At the r2SCAN + spin-orbit coupling level, ordered Cs1.5K0.5AgAs in Pm, monoclinic shows a valence-band spin-splitting energy of 9 meV, a VB spin-splitting coefficient α of 0.12 eV Å, a magnitude of the conduction-band spin splitting of 0.00 meV and a spin-splitting strength α in the conduction band of 0.10 eV Å.

According to r2SCAN + spin-orbit coupling, ZrRuTe in F-43m has a valence-band spin-splitting energy of 0.00 meV, a VB spin-splitting coefficient α of 0.08 eV Å and a magnitude of the conduction-band spin splitting of 0.00 meV.

According to r2SCAN + spin-orbit coupling, AlLi3Rb2O4 in Ibam, orthorhombic has a valence-band spin-splitting energy of 0.00 meV, a VB spin-splitting coefficient α of 0.00 eV Å, a magnitude of the conduction-band spin splitting of 0.00 meV and a spin-splitting strength α in the conduction band of 0.00 eV Å.

According to r2SCAN + spin-orbit coupling, C9H10ClCuNO3P in P-1, triclinic has a valence-band spin-splitting energy of 0.00 meV, a VB spin-splitting coefficient α of 0.00 eV Å, a magnitude of the conduction-band spin splitting of 0.00 meV and a spin-splitting strength α in the conduction band of 0.00 eV Å.

According to r2SCAN + spin-orbit coupling, zinc telluride (ZnTe) in P-3m1, trigonal has a valence-band spin-splitting energy of 0.00 meV, a VB spin-splitting coefficient α of 0.00 eV Å, a magnitude of the conduction-band spin splitting of 0.00 meV and a spin-splitting strength α in the conduction band of 0.00 eV Å.

According to r2SCAN + spin-orbit coupling, CoMgKH6 in P312, trigonal has a valence-band spin-splitting energy of 97 meV and a magnitude of the conduction-band spin splitting of 12 meV.

According to r2SCAN + spin-orbit coupling, Al4(P2S6)3 in C2 has a valence-band spin-splitting energy of 10 meV and a magnitude of the conduction-band spin splitting of 3 meV.

At the r2SCAN + spin-orbit coupling level, NaGaTeSe in Cc shows a valence-band spin-splitting energy of 17 meV, a VB spin-splitting coefficient α of 0.34 eV Å, a magnitude of the conduction-band spin splitting of 4 meV and a spin-splitting strength α in the conduction band of 0.25 eV Å.

At the r2SCAN + spin-orbit coupling level, CsAsOF4 in P2_1/c, monoclinic shows a valence-band spin-splitting energy of 0.00 meV, a VB spin-splitting coefficient α of 0.00 eV Å, a magnitude of the conduction-band spin splitting of 0.00 meV and a spin-splitting strength α in the conduction band of 0.00 eV Å.

According to r2SCAN + spin-orbit coupling, GaCuCOCl4 in P-1, triclinic has a valence-band spin-splitting energy of 0.00 meV, a VB spin-splitting coefficient α of 0.00 eV Å, a magnitude of the conduction-band spin splitting of 0.00 meV and a spin-splitting strength α in the conduction band of 0.00 eV Å.

According to r2SCAN + spin-orbit coupling, Ba5H(BO3)3 in C2221 has a valence-band spin-splitting energy of 0.00 meV and a magnitude of the conduction-band spin splitting of 12 meV.

According to r2SCAN + spin-orbit coupling, Lu4(Te4O10)(SO4)4 in P-1 has a valence-band spin-splitting energy of 0.00 meV, a VB spin-splitting coefficient α of 0.00 eV Å, a magnitude of the conduction-band spin splitting of 0.00 meV and a spin-splitting strength α in the conduction band of 0.00 eV Å.